Simulation summary

Formula & Space group & Case & Method & Remark & Result \\
\hline
TiNbC2 & P-6m2 & - & PET-OMat-S (machine-learned potential) & - & elastic constant C11 364.9 GPa; elastic constant C12 126.4 GPa; elastic constant C13 146.9 GPa; elastic constant C33 508.7 GPa; elastic constant C44 -12.12 GPa \\
Ga$_2$AlAs$_3$ & P3m1, no. 156 & -0.75% (0001) biaxial strain & rSCAN & - & hole mass (harmonic mean over directions) 0.172 m_e \\
AlIn$_3$As$_4$ & P-43m, no. 215 & - & PET-OMAD-S (machine-learned potential) & without LO-TO splitting & highest zone-center phonon 318 cm⁻¹ \\
Cu2CdTiS4 & I-42m & -1.5% biaxial strain in the (110) plane & PET-MAD-S 1.6 (machine-learned potential) & - & lowest optical phonon at the zone centre (negative if imaginary) 56.18 cm⁻¹ \\